The reaction N-H* + MoOCl4 → N-MoOCl3* + HCl on AlN(0001) with 0.75 ML NH2 + 0.25 ML NH3 on the surface Al atoms (1.00 nm² supercell) was studied in HSE06-D3(BJ)//r²SCAN+rVV10 (remark: r2SCAN+rVV10 missed its lab check on barriers; other bonds change too; the polar slab has an unscreened field), where its transition-state energy (relative to the separated reactants) equals -0.05 eV. the gas-phase dissociative ionization e⁻ + SnMe(OMe) → SnMe + OCH3⁺ (rearranged) + 2 e⁻ was studied in ωB97M-V//ωB97X-D3(BJ) (remark: not checked against measurements), where its thermochemical threshold energy at 0 K equals 10.49 eV. Triethylaluminium adsorbed on clean Ru(0001) (1.01 nm² supercell) was studied in transition-state theory on r²SCAN+rVV10, where its Arrhenius activation energy of molecular desorption (250 °C) equals 2.95 eV, its log10 of the prefactor of molecular desorption in s⁻¹ (250 °C) equals 19.5, its log10 of the rate constant of molecular desorption in s⁻¹ (150 °C) equals -15.7, its log10 of the rate constant of molecular desorption in s⁻¹ (250 °C) equals -9.0, its log10 of the rate constant of molecular desorption in s⁻¹ (350 °C) equals -4.4 and its log10 of the rate constant of molecular desorption in s⁻¹ (450 °C) equals -1.1. Within PBEsol, adsorbed atomic H on the (111) surface of Pt (space group Fm-3m) (unreconstructed, with the A step (close-packed, with a square microfacet), on the vicinal (557) surface with terraces 13.6 Å wide, one H per 8.3 Å of step) (remark: not checked against measurements) is found to have a binding energy to the step (from its best terrace site to its best step site, positive if it gathers at steps) of 0.19 eV, a change in the step energy per length (on moving the H from the terrace to the step) of -23 meV/Å, a log10 of the ratio of its best step site's occupancy to its best terrace site's (dilute Boltzmann estimate at 25 °C) of 3.2, a log10 of the ratio of its best step site's occupancy to its best terrace site's (dilute Boltzmann estimate at 200 °C) of 2.0 and a log10 of the ratio of its best step site's occupancy to its best terrace site's (dilute Boltzmann estimate at 400 °C) of 1.4. Within r²SCAN+rVV10, a freestanding Hf0.5Zr0.5O2 membrane with (110) faces and 8 cation layers, derived from the polar oIII polymorph (Pca2_1) (c-axis polarization, alternating hafnium and zirconium planes, HF uptake of 1 per 37 Å² per side) (remark: not checked against measurements) is found to have a change from the bulk in the spacing between cation layers 1 and 2 (counted from the surface, mean of both faces) of -7.5 %, a change from the bulk in the spacing between cation layers 2 and 3 (counted from the surface, mean of both faces) of 3.3 %, a change from the bulk in the spacing between cation layers 3 and 4 (counted from the surface, mean of both faces) of -1.8 % and a change from the bulk in the spacing between cation layers 4 and 5 (counted from the surface, mean of both faces) of 1.0 %. A Zn atom (bonded to 4 O; 2.83 Å from the defect) at an O vacancy holding one H (charge +1; as H on metal; the missing O was bonded to 1 In and 2 Zn; nearest metals Zn at 1.8 Å, In at 2.0 Å, Zn at 2.8 Å, Zn at 2.9 Å and Zn at 3.0 Å) in amorphous In-Ga-Zn oxide (In:Ga:Zn = 1:1:2) was studied in HSE06 on r²SCAN geometries (remark: such values missed their lab check; a learned potential made the glass; the sign means little, as η is near 1), where its quadrupole coupling C_Q of ⁶⁷Zn equals -35.1 MHz. Within PBE0-D3(BJ)/SMD//B3LYP-D4, the aqueous cleavage of the Si-N bond of Si(OSi(OH)3)(OH)2-NHSiH3 (a cluster model of nitride with silica on it) by acid hydrolysis with H3O⁺ (3 additional explicit water molecules, 1 M etchant, associative mechanism) (remark: this method missed its lab check; in ωB97M-V/SMD it lies below a neighboring minimum, so is no barrier from that side) is found to have a Gibbs energy of the second transition state relative to the separated reactants (H transfer, 25 °C) of 22.7 kJ/mol. the reaction Rh(C2H4)(CO)2* → Rh(CO)2* + C2H4* on Rh(111) was studied in harmonic transition-state theory on optB88-vdW//rev-vdW-DF2 (remark: the same calculation in rev-vdW-DF2 missed its lab check on barriers; DFT didn't follow the whole path), where its log10 of the forward rate constant in s⁻¹ (200 °C) equals 5.7, its log10 of the forward rate constant in s⁻¹ (300 °C) equals 7.0, its log10 of the forward rate constant in s⁻¹ (400 °C) equals 7.9 and its log10 of the backward rate constant in s⁻¹ (300 °C, per site at unit coverages) equals 8.3. Within LDA on r²SCAN+rVV10 geometries, Si_Al at the 180° (10-10) domain wall in wurtzite AlN (zigzag inversion domain boundary IDB*, +2% biaxial strain in the basal plane, charge state +1, one defect per 93 Å² of wall area, wall kept planar as it moves) (remark: not checked against measurements) is found to have a barrier for the same area of wall without the defect of 2.367 eV. N on O's site next to interstitial H in monoclinic ZrO2 (space group P21/c) (charge 0, at a 3-fold site of O, C1 symmetry) was studied in RPBE at r²SCAN's lattice, where its distance H···O (to the nearest acceptor that the defect's H faces) equals 2.156 Å and its bond length N-H (at the defect) equals 1.029 Å. Within optB88-vdW//r²SCAN+rVV10, the reaction O-H* + WCl5 → O-WCl4* + HCl at a full inhibitor layer of acetic acid (bound by AcOH + OH* → C2H3O2* + H2O; 5.4 per nm²), less one molecule per cell, on amorphous Al2O3 with 7.2 OH per nm² (1.11 nm² cell) (remark: not checked against measurements; one patch of a glass that a learned potential made; the reference layer relaxed to a lower form; the slab has a lower form) is found to have a reaction energy (from the separated reactants to the separated products) of -0.35 eV. Within PBE0-D3(BJ)//ωB97X-D3(BJ), the gas-phase dissociative ionization e⁻ + WO2Et2 → WO2Et + C2H5⁺ + 2 e⁻ (remark: not checked against measurements) is found to have a thermochemical threshold energy at 0 K of 11.30 eV. an isolated neutral Mg–Mn atom pair (interaction energy as a fraction of the bare internuclear repulsion, lowest state identified) was studied in scalar-relativistic r²SCAN (remark: not checked against measurements), where its screening function (0.45 Å apart) equals 0.0878, its screening function (0.5 Å apart) equals 0.0714, its screening function (0.6 Å apart) equals 0.0497, its screening function (0.7 Å apart) equals 0.0366, its screening function (0.8 Å apart) equals 0.0273 and its screening function (0.9 Å apart) equals 0.0199. Within PBEsol, rock salt Al0.83Sc0.17N with compensating vacancies on 2.08% of the cation sites and compensating vacancies on 2.08% of the N sites (stress-free, Al39Sc8N47 SQS supercell, one configuration) (remark: the same calculation in r2SCAN+rVV10 missed its lab check) is found to have an energy relative to the wurtzite phase of 73.4 meV per formula unit. Within HSE06 on r²SCAN geometries, an O atom (bonded to 3 In at 2.06 to 2.15 Å) (the higher in coupling of 2 such) in amorphous InGaZnO_x (In/Ga/Zn molar ratio 3/1/1) (undefected host, quenched structure no. 1) (remark: such values missed their lab check; a learned potential made the glass) is found to have a quadrupole coupling C_Q of ¹⁷O of 4.41 MHz. the reaction H2* → 2 H* on Ni/Si-terminated NiSi(111) precovered with 10.4 Si per nm² (surface cell area 1.16 nm²) was studied in rev-vdW-DF2 (remark: this method missed its lab check on clean surfaces' barriers), where its activation barrier from the adsorbed reactant equals 0.37 eV, its reverse activation barrier from the separately adsorbed products equals 1.65 eV, its energy of the transition state relative to the gas-phase reactant equals 0.29 eV and its energy of the transition state less that on the clean surface, both relative to the gas equals 0.17 eV. The complex formed by a phosphorus substitutional on silicon and a germanium substitutional on silicon in β-silicon nitride (q = -1) was studied in r2SCAN (remark: such values missed their lab check), where its initial-state N 1s binding-energy shift from the perfect crystal (one atom 3.0 Å from the defect's centre) equals -0.34 eV, its initial-state N 1s binding-energy shift from the perfect crystal (one atom 3.3 Å from the defect's centre) equals -0.35 eV, its initial-state Si 2p binding-energy shift from the perfect crystal (mean over 2 atoms 3.5 Å from the defect's centre, the lower in value of 2 sorts there) equals -1.48 eV, its initial-state Si 2p binding-energy shift from the perfect crystal (mean over 2 atoms 3.5 Å from the defect's centre, the higher in value of 2 sorts there) equals -0.38 eV, its initial-state N 1s binding-energy shift from the perfect crystal (one atom 3.6 Å from the defect's centre, the 3rd highest in value of 3 sorts there) equals -0.77 eV and its initial-state N 1s binding-energy shift from the perfect crystal (one atom 3.6 Å from the defect's centre, the 2nd highest in value of 3 sorts there) equals -0.69 eV. Within B2GP-PLYP-D3(BJ)//ωB97X-D3(BJ), the gas-phase dissociative ionization e⁻ + GaHMe2 → GaHMe + CH3⁺ + 2 e⁻ (remark: not checked against measurements) is found to have a thermochemical threshold energy at 0 K of 12.96 eV. The band of the bend of OH bonded to two Hf (the 2nd highest in wavenumber of 5 such; 2 modes per cell) at the reacting site after the step O-H* + HfI4 → O-HfI3* + HI on HfO2(-111) (monoclinic, hydroxylated, terminal OH 2.3/nm², bridging OH 2.3/nm²) (cell area 1.3 nm²) was studied in PBEsol (remark: not checked against measurements; the product may have lower forms; rough, from few k-points), where its infrared intensity (per cell, summed over both in-plane directions) equals 620 km/mol. A germanium substitutional on aluminum in zinc-blende aluminum arsenide (defects of charge +1 at 1 × 10²⁰ cm⁻³, no scattering by free electrons or holes) was studied in PBEsol (partly with r²SCAN force constants) + T-matrix and Boltzmann transport (remark: the same calculation in r2SCAN missed its lab check on dopants that give free carriers; the defect's scattering is probably a little low), where its reduction of the lattice thermal conductivity at 300 K equals 31 % and its added thermal resistivity at 300 K equals 6.3 m K/kW. Within r2SCAN, F at the Σ5 (210)[001] symmetric tilt grain boundary in fcc Ir (substituting on the most open Ir site, one solute atom per 0.83 nm²) (remark: this method missed its lab check) is found to have a segregation energy from a substitutional site in bulk Ir (negative if bound) of -1.07 eV. Within HISS, an oxygen vacancy in A-lanthana (O site surrounded by 6 La atoms averaging 2.73 Å away, m_tot(q = 0) = 0 μB, m_tot(q = -1) = 1 μB) (remark: one charge is never the lowest (negative U)) is found to have a mass-weighted displacement ΔQ between the charge states (0/-1) of 2.68 amu^½ Å and a largest displacement of an atom between the charge states (0/-1) of 0.10 Å. Within HSE06, interstitial O in amorphous In-Ga-Zn oxide (In:Ga:Zn = 2:3:1) (at a site where it rests at charge 0 as a peroxide ion, with O bonded to Ga at 1.95 Å, In at 2.11 Å, and O bonded to Ga at 2.09 Å, In at 2.17 Å, In at 2.27 Å) (remark: a learned potential made the glass; not checked against measurements, and a related check on crystals missed; one site in one model) is found to have a transition level above valence band (0/-2) of 1.56 eV. Within PBEsol on r²SCAN geometries, the model's 2 Ta atoms bonded to six O and one N in the amorphous Ta2O5 in a stack of a-Ta2O5 between two TiN(001) contacts (5.2 extra O/nm²) (remark: atoms' shifts narrowly missed their lab check; one small model of the interface; the shift's zero is unsure by a few tenths of an eV) is found to have a mean initial-state Ta 4f binding-energy shift (relative to the mean line 3 to 5.5 Å from the metal in the amorphous Ta2O5) of 0.19 eV, a lowest initial-state Ta 4f binding-energy shift (relative to the mean line 3 to 5.5 Å from the metal in the amorphous Ta2O5) of 0.08 eV and a highest initial-state Ta 4f binding-energy shift (relative to the mean line 3 to 5.5 Å from the metal in the amorphous Ta2O5) of 0.29 eV.